MgZn₃Se₄ [P4̄3m], Rh at the Mg position (Rh_Mg), an ordered alloy
functional: r²SCAN
remark: the spin is unsure
local moment on the Rh atom (charge 0, in its PAW sphere): 1.90 μB
local moment on the Rh atom (charge -1, in its PAW sphere): 1.46 μB